Calculated properties

Formula & Space group & System & observed & Method & Remark & Result \\
\hline
HgCd2 & I4/mmm & - & - & r²SCAN & - & theoretical band gap E_g 0.0 eV \\
ω-hafnium (10-11) surface & - & - & Hf (P63/mmc): work function = 3.6 eV (thermionic) & r²SCAN & - & E_vac − E_F 4.0 eV \\
PtSi2 & Pnnm & - & - & r2SCAN, for the best-conducting or the mean polarisation & above a zero of ε1 at 1.59 eV that is too damped to count & lowest plasmon energy ħω_p (highest-conductivity or averaged polarization) 19.26 eV \\
Mg4In5Al (121) surface & P4/m & - & - & r²SCAN & - & E_vac − E_F 3.8 eV \\
Gd2Co2Zn & Immm & - & - & phonons alone in PBEsol, with the spins held in order, at 300 K & - & phonon-limited electron MFP at room temperature 3.4 nm; phonon contribution to the electrical resistivity at room temperature 59.96 micro-ohm cm \\
Y6As5 & C2/m & - & - & r2SCAN, with independent particles & - & film k at 193 nm 1.98; thin-film refractive index (n) at λ = 193 nm 1.73; thickness needed to block 193 nm light to OD 3 54 nm \\
orthorhombic copper germanide & - & - & - & r²SCAN & - & hyperbolic bandwidth 0.00 eV; chroma √(a*² + b*²) 6; CIELAB L* 78; a* -1; CIELAB b* -6; minimum plasma frequency over polarization directions 6.41 eV \\
AgCuAl2S4 & I-4 & - & - & HSE & - & theoretical direct gap E_g^dir 3.04 eV \\
In3GaO6 & Ia-3 & - & - & a fit to the RPA's screening (on r2SCAN's bands) & - & screening wave vector 1.41 Å⁻¹ \\
Zn4Te3S & R3m & - & - & r²SCAN & - & E_form -0.6 eV atom⁻¹ \\
ZnIn2GeN4 & Pc & temperature: 300 & - & r²SCAN & - & lattice thermal conductivity along the c axis at room temperature (BTE, r2SCAN) 40.01 W m-1 K-1 \\
Hf6NiBi2 & P-62m & (10-10) surface, no spin & - & r²SCAN & - & surface energy σ 1.4 J/m^2 \\
TiPtZn2 & Fm-3m & - & - & r²SCAN & - & V/N 14 Å³ per atom \\
Sc6SbSe4 & Cmcm & - & - & r²SCAN & - & K_0 78 GPa \\
Sm4IrTl & F-43m & - & - & r²SCAN & - & V/N 28 Å³ per atom \\
YHf5N6 & C2/m & (131) surface & - & r²SCAN & - & E_vac − E_F 1.9 eV \\
zinc diselenide (ZnSe2) & P-42_1m & - & - & r²SCAN & - & crystal density 4.81 g/cm³; formation energy ΔE_cp relative to the most competing phases 97 meV atom⁻¹; E_coh 2.65 eV atom⁻¹ \\
TiP2 & Pnma & - & - & r²SCAN & - & V/N 14 Å³ per atom \\
Mn2Fe & I4/mmm & - & - & r2SCAN+DMFT at 600 K with a fixed double counting, paramagnetic, with an assumed rate for phonons & - & ρ(T = 600 K) calculated within DMFT 94 micro-ohm cm; S(600 K) from paramagnetic DMFT -2 μV/K \\
Ca2GeS4 & Pnma & - & - & HSE & - & theoretical band gap E_g 3.7 eV \\
MgIrIn5 & P4/mmm & - & - & Meep, on r2SCAN & - & polarization extinction ratio (PER) of the wire grid at 193 nm 6.1 dB; WGP transmittance at 193 nm 25 % \\
defect chalcopyrite zinc gallium selenide & I-4 & - & - & r2SCAN with the gap of HSE06, with independent particles & - & film k at 365 nm 0.33; thin-film refractive index (n) at λ = 365 nm 3.31 \\
SnGeTe3 & P-31m & - & - & r2SCAN+rVV10 & without scattering by electrons; metallic, and in good metals electrons carry most of the heat; the lattice part leaves out scattering by electrons, so may be too high & lattice thermal conductivity κ_a at room temperature from r2SCAN BTE calculations 2.27 W m-1 K-1; κ_ph(300 K) parallel to b from the Peierls–Boltzmann equation at the r²SCAN level 2.27 W m-1 K-1; lattice thermal conductivity along the c axis at room temperature (BTE, r2SCAN) 0.93 W m-1 K-1; average lattice thermal conductivity κ_L at room temperature without isotope scattering (Boltzmann transport equation, r2SCAN) 1.85 W m-1 K-1; phonon thermal conductivity κ_ph in the direction where it is highest, from the Boltzmann equation with r2SCAN at room temperature 2.27 W m-1 K-1 \\
Zr2Nb2C3 & R-3m & spin-orbit: if heavy & - & isotropic Eliashberg theory in r2SCAN & - & superconducting critical temperature T_c from the isotropic Eliashberg equations 0.0 K \\